chalcopyrite AgAlSe₂ by r2SCAN => electron effective mass 0.17 m0
Fr₂KAl₃F₁₂ (R3̄m) by r2SCAN => electron effective mass 0.46 m0
Ba₂SiS₈O₂₈ (P2₁/c) by r2SCAN => electron effective mass 0.81 m0
Y₇ScO₁₂ (C2/c) by r2SCAN => electron effective mass 0.67 m0